Formula	Case	Theory	Remark	Infrared intensity (per cell, field normal to the surface) [km/mol]
(101) surface of α-cristobalite SiO2 with 4.9 Q³ silanols/nm²	band of the Ru-N stretch of NH2 bonded to N and Ru (mixed with the skeletal bend at NH bonded to N and Ru; one mode per cell) at the reacting site after the step O-Ru(EtCp)* + N2H4 → O-Ru(NHNH2)* + EtCpH (earlier: Ru(EtCp)(dmpd) binds at O-H and loses dmpd as Hdmpd; dmpd = 2,4-dimethylpentadienyl), 1.6 nm² per periodic cell	PBEsol	not checked against measurements; the product may have lower forms; less sure, as it couples to atoms that were held	5.1